First-principles data

crystal, symmetry, method, density [g/cm^3], signed distance to the hull of all other phases (positive above) [meV per atom], crystal binding energy relative to isolated atoms [eV atom⁻¹], D(E_F) [per eV per atom]
Ce2ScB6C3, P6/mmm, r²SCAN, 5.35, -17, 6.65, 0.42